[r2SCAN+rVV10] YAg3Te3 [R-3], (2-1-16) surface, ending in Ag2Te2 over AgTe, from the bulk band edges: ionization potential = 5.10 eV
[r2SCAN+rVV10] C6H12ClCuNO5 [Cc], (010) surface, ending in H over Cl, O, CuCH2, H, OH, N, O, C, C and C2H2, from the bulk band edges: ionization potential = 6.79 eV
[r2SCAN+rVV10] vanadium(V) oxide [Pnma], (001) facet, top layer half a plane of O, then O, O, V, 2 O, V, V, 2 O, V, O, O, 2 O and O, from the bulk band edges: ionization potential = 9.08 eV
[r2SCAN] CaAlSiH [P3m1], (10-10) facet, top layer Ca, then Si, from the bulk band edges: ionization potential = 2.53 eV
[HSE06] Nb2O2F3 [C2/c], (100) facet, top layer half a plane of F, then F and Nb, from the bulk band edges: ionization potential = 6.01 eV
[HSE06] Ba3P2O [Pbam], (010) facet, top layer Ba, then O, from the bulk band edges (remark: The ionisation energy lies outside the usual range, so it may be wrong): ionization potential = 1.48 eV
[HSE06] ordered MoSe0.5S1.5 [P-6m2], (0001) facet, top layer S, then Mo, S, S, Mo, S and Se, from the bulk band edges: ionization potential = 5.65 eV
[HSE06] Sm2SCl4 [C2/c], (311) facet, top layer 2 Cl, then SCl, from the bulk band edges (remark: 4f levels left out): ionization potential = 7.94 eV
[HSE06] Ba5B4O10F2 [C2/c], (10-1) surface, ending in Ba over O, from the bulk band edges: ionization potential = 5.65 eV
[HSE06] Ag2GaAlTe4 [I-4], (101) facet, top layer Ag, then Te, Ag, Te and Ga, from the bulk band edges: ionization potential = 5.37 eV
[HSE06] C14H16Ag2F6N6O8S2 [C2/m], (20-1) facet, top layer F, then C, 2 F, 2 O, S, 2 H, OH, O, H, 2 H, CH2 and 3 C, from the bulk band edges: ionization potential = 6.72 eV
[r2SCAN] high-pressure cubic palladium(II) fluoride, (111) facet, top layer 3 F, then F, from the bulk band edges: ionization potential = 6.77 eV